Within PBEsol on HSE06 geometries, a substitutional vanadium atom in C (Fd-3m) (charge -1, spin 1, about Td symmetry, nucleus: C with 3 C at 1.49 Å and 1 V at 1.82 Å, 1.82 Å from the atom with the most spin, mean of 4 alike) is found to have an A_iso(¹³C) of -11.0 MHz, a dipolar ¹³C hyperfine coupling constant T (A∥ = a_iso + 2T) of 0.60 MHz and a net unpaired spin inside the atomic Voronoi polyhedron of 0.021 electrons.
α-quartz SiO2(10-10) with 7.6 vicinal silanols per nm², after replacing 2.3 OH per nm² by F (in-plane supercell area: 1.31 nm2) was studied in r2SCAN+rVV10 (remark: from a provisional projection), where its mean F-Si ICOHP for added F bonded to 1 Si equals -9.04 eV and its mean fluorine–silicon bond order (ICOBI) for added fluorine bound to 1 Si equals 0.67.
Within r2SCAN on r2SCAN+rVV10 geometries, a surface O atom (bonded to H and 2 Ga; level with the adsorbate-free surface's top heavy atom) beside the adsorbed product of the step NH3 → NH2* + H* (NH3 dissociates at a bond to H) on bare β-Ga2O3(010) (coverage 0.73 per nm²) (remark: the surface is metastable, as it has a lower form; the product may have lower forms) is found to have a Bader effective charge of oxygen in the ground state of -1.28 e and a final-state Bader charge of O, including the core-hole charge of -0.81 e.
Cl on O's site next to a vacancy of O in monoclinic ZrO2 (P21/c) (charge +2, spin 1/2, on the O site with 3 Zr at a mean 2.09 Å and the O site with 3 Zr at a mean 2.09 Å, about C1 symmetry, nucleus: Zr with 6 O at 2.05 to 2.27 Å, with the most spin) was studied in HSE06 hybrid DFT (remark: not checked against measurements), where its quadrupole interaction constant eQV_zz/h for zirconium-91 equals -42.0 MHz and its η equals 0.60.
gaseous GeF4(OMe2) (name: (dimethyl ether)tetrafluorogermanium) was studied in binary-encounter-Bethe (BEB) theory on G0W0 levels//ωB97X-D3(BJ) (remark: this method missed its lab check), where its maximum total ionisation cross section by electron impact equals 14.3 Å².
Within HSE06 on r2SCAN geometries, an O atom (bonded to 4 In; 2.93 Å from the defect) at an O vacancy holding two H (charge 0; as two H on metals; the missing O was bonded to 3 In; nearest metals In at 2.0 Å, In at 2.3 Å, In at 2.5 Å, Zn at 2.9 Å and In at 3.4 Å) in amorphous In-Zn mixed oxide with a molar In-to-Zn ratio of 5:1 (remark: such values missed their lab check; a learned potential made the glass; the sign means little, as η is near 1) is found to have an electric quadrupole coupling constant C_Q of the O-17 nucleus of -1.69 MHz.
Within harmonic transition-state theory on rev-vdW-DF2, the reaction Rh(cyclo[CH2CH2CHCHCH2CHCHCH])(EtCp)* → Rh(EtCp)* + cyclo[CH2CH2CHCHCH2CHCHCH]* on Rh(111) (remark: this method missed its lab check on barriers; an adsorbate's ring lies on the surface, and has nearly left its metal; DFT didn't follow the whole path) is found to have a 200 °C forward rate constant, log10(k/s⁻¹) of 2.0, a 300 °C forward rate constant, log10(k/s⁻¹) of 3.9 and a 400 °C forward rate constant, log10(k/s⁻¹) of 5.2.
Within DD-PBE0 on HSE06 geometries, a pair made of a La substitutional on Hf and a C substitutional on O (LaHf–CO) in HfO2 (Pca21) (charge 0, spin 1/2, on the O site with 4 Hf at a mean 2.18 Å, about C1 symmetry, nucleus: Hf with 6 O at 1.99 to 2.30 Å and 1 C at 2.17 Å, 2.17 Å from the atom with the most spin) (remark: the electron may be partly the host's own; the isotropic part lacks core polarization) is found to have an isotropic component of the ¹⁷⁷Hf hyperfine tensor of 5.77 MHz and a ¹⁷⁷Hf dipolar HFC A_dip (A∥ = A_iso + 2A_dip) of 2.44 MHz.